Simulation summary

HSEsol run on hexagonal ZrCo5 intermetallic (P6/mmm) (remark: doubtful: the run may have ended in a false, metastable or unconverged electronic or spin state) finished: energy relative to the F-43m structure = 39.89 meV/atom
LDA run on In2Te3 (Imm2) (remark: doubtful: it includes the strain energy of another functional's geometry) finished: energy relative to the F-43m structure = -32.75 meV/atom
r²SCAN run on orthorhombic TaNiGa intermetallic (Cmcm) (remark: doubtful) finished: energy relative to the F-43m structure = 86.41 meV/atom
revTPSS run on NiZnAs (P4/nmm) (remark: doubtful: it includes the strain energy of another functional's geometry) finished: energy relative to the F-43m structure = -38.05 meV/atom